DFT results

| Crystal | Space group | Functional | Magnetic moment [μB per atom] |
|---|---|---|---|
| RbN$_{3}$ | R$\bar{3}$m, #166 | r²SCAN+rVV10 | 0.00 |